First-principles data

Q: What does GGA-PBEsol give for ordered W0.5Mo0.5Co3 [#187]?
A: The DOS within ~0.2 eV of EF is 0.791 states/eV per atom, the spin polarization around the Fermi energy is -0.20 % and the max. atomic spin moment ms is 0.323 μB.

Task: estimate the DFT-LDA result for AlAsO4 [#20] (-3% equibiaxial strain in (001)).
Answer: calculated Eg (direct) 4.067 eV

Task: estimate the HSE result for ordered Zn0.5Mg0.5S0.25Se0.75 [#156].
Answer: calculated bandgap 2.91 eV

Q: What does PET-MAD-S 1.6 (machine-learned potential) give for Sr4Zr3O10 [#139] (+1% strain applied along the [110] axis)?
A: The strain energy is 0.924 meV per atom and the tension-positive uniaxial stress is 1.958 GPa.

Q: What does r²SCAN give for RbGaHf2O6 [P4/mmm] (+4.5% biaxial strain in the (110) plane, other dimensions held) (remark: doubtful: two programs disagree under PBEsol)?
A: The strain energy is 60.40 meV per atom.

When MnSO4 (orthorhombic, Cmcm) is measured, the ordered moment is 4.8 μB (for Mn, 4.2 K).
Q: What does HSE give for MnSO4 [#15] (remark: not the ground state)?
A: The max. atomic spin moment ms is 4.616 μB and the median ħω of optical transitions is 14.63 eV.

Task: estimate the HSE12 result for Ba2AuNiSb2 [#187].
Answer: elastic stiffness c33 73.87 GPa, elastic stiffness c44 25.56 GPa, Poisson's ratio (Voigt–Reuss–Hill average) 0.315, longitudinal sound speed in the polycrystalline material 3.387 km/s, transverse sound velocity vt of the polycrystalline aggregate 1.760 km/s and Debye temperature derived from elastic moduli 189.1 K

Q: What does GGA-PBEsol give for Ru4Ga [I4/m]?
A: The DOS within ~0.2 eV of EF is 1.212 states/eV per atom.

Q: What does N12 give for Y2Pt3PdSn2 [#156]?
A: The V/N is 19.7 Å³ per atom.

Q: What does HSE give for Li2InNiF8 [#65]?
A: The calculated bandgap is 3.32 eV.

Task: estimate the HSE result for EuMg5 [#12].
Answer: magnetic moment per atom 1.24 μB per atom

Q: What does GGA-PBEsol give for ordered Mg0.2Zn0.8O [#71] (remark: without LO-TO splitting)?
A: The highest-frequency Γ mode without LO–TO splitting is 526 1/cm.

Task: estimate the HSE result for NaBaAgHfS4 [#112].
Answer: ΔE relative to the I-4 configuration 5.859 meV per atom

Q: What does PET-OMat-S (machine-learned potential) give for NiAgAl3 [#8]?
A: The bulk modulus B is 98 GPa.

Task: estimate the PET-OMat-S (machine-learned potential) result for Au5Zn [P-62m].
Answer: V/N 17.5 Å³ per atom

Q: What does PET-MAD-S 1.6+D3(BJ) (machine-learned potential) give for C18H10Cl2N2O4 [#14]?
A: The frequency of the lowest Γ-point optical mode (negative values denote imaginary frequencies) is 37.92 1/cm.